formula	symmetry	case	theory	conduction band minimum below the vacuum level [eV]
KAlF4 (potassium aluminium tetrafluoride)	I-4m2	(100)-oriented surface, slab thickness = 14.6 Å	r²SCAN+rVV10	2.07